Calculated properties

## melt-quenched amorphous InGaZnO4 (quench rate 270 K/ps), O atom (bonded to 1 In, 1 Ga and 1 Zn; 1.74 Å from the defect) at interstitial H (charge +1; as a hydroxyl; nearest metals Ga at 2.3 Å, Ga at 2.7 Å, Zn at 2.7 Å, In at 2.8 Å and Zn at 3.0 Å)
HSE06 on r2SCAN geometries results
remark: such values missed their lab check; a learned potential made the glass
¹⁷O quadrupolar coupling constant C_Q: -4.27 MHz

## amorphous oxide with a metal composition of In:Ga:Zn = 2:1:3, O atom (neighbours Zn at 1.94 Å (which has 4 O), In at 2.15 Å (5 O), Zn at 2.16 Å (5 O), In at 2.24 Å (5 O); 3.34 Å from the defect) at an O vacancy holding one H (charge +1; as H on metal; the missing O was bonded to 1 In and 2 Zn; nearest metals Zn at 2.0 Å, Zn at 2.2 Å, In at 2.5 Å, Zn at 3.0 Å and In at 3.1 Å)
r²SCAN results
remark: such values missed their lab check; a learned potential made the glass
¹⁷O quadrupolar coupling constant C_Q: -3.84 MHz
EFG asymmetry parameter η: 0.84